Simulation summary

Task: estimate the PBEsol ΔSCF on r2SCAN+rVV10 geometries result for a surface Ga atom (bonded to 4 O, and to C of the adsorbate; 0.3 Å above the adsorbate-free surface's top heavy atom) beside reacted hexafluorobutadiene (split into F (on Ga) and C4F5 (on Ga and O)) on clean β-Ga$_{2}$O$_{3}$(010) slab (surface coverage 0.73 nm⁻²) (remark: its lab check passed, but had no case like this; the surface is metastable, as it has a lower form; its calibration, in a metal, may not carry over; other products may be lower).
Answer: Ga 2p3/2 core ionization energy (relative to the vacuum level of the surface with no adsorbate, calibrated using one experimental peak) 1123.28 eV

Task: estimate the PBEsol ΔSCF on r2SCAN+rVV10 geometries result for a surface Ga atom (bonded to 3 N, and to C of the adsorbate; 1.7 Å below the adsorbate-free surface's top heavy atom) beside reacted CO (turned into CH2NO (with NH2 from the slab, on Ga)) on GaN(10-10), with one NH2 on each top Ga and one H on each top N (coverage 1.01 per nm²) (remark: its lab check passed, but had no case like this; its calibration, in a metal, may not carry over; other products may be lower).
Answer: Ga 2p3/2 core ionization energy (relative to the vacuum level of the surface with no adsorbate, calibrated using one experimental peak) 1120.91 eV

Q: What does r2SCAN ΔSCF on r2SCAN+rVV10 geometries give for a surface Ga atom (bonded to 3 As, and to Cl of the adsorbate; 0.2 Å below the adsorbate-free surface's top heavy atom) beside reacted Cl2 (split into Cl (on As) and Cl (on Ga)) on clean GaAs(110) slab (surface coverage 0.74 nm⁻²) (remark: its lab check passed, but had no case like this; its calibration, in a metal, may not carry over; other products may be lower)?
A: The Ga 2p3/2 core ionization energy (relative to the vacuum level of the surface with no adsorbate, calibrated using one experimental peak) is 1121.96 eV.